Calculated properties

| compound | method | remark | defect segregation energy, E_seg, from the IrAl bulk to the boundary (negative for attraction) [eV] |
|---|---|---|---|
| diffusion of the interstitial N along the Σ5 (310)[001] symmetric tilt grain boundary in CsCl-type IrAl | GGA-PBEsol | not checked against measurements | -2.72 |